Simulation summary

Q: What does PBEsol give for NiSi (No. 62) (MnP-type structure, axes b < a < c, in hydrostatic tension) (remark: not well converged with the k-mesh, so an early peak may not be real; past the first instability in r2SCAN)?
A: The hydrostatic stress σ_h (tension positive) at 8% average linear strain is 24.4 GPa, the hydrostatic stress σ_h (tension positive) at 10% average linear strain is 26.2 GPa and the hydrostatic stress σ_h (tension positive) at 10.9% average linear strain is 25.4 GPa.

Task: estimate the RPBE result for RuSi (No. 221) (in hydrostatic tension) (remark: past the first instability in r2SCAN).
Answer: hydrostatic stress σ_h (tension positive) at 18% average linear strain 35.3 GPa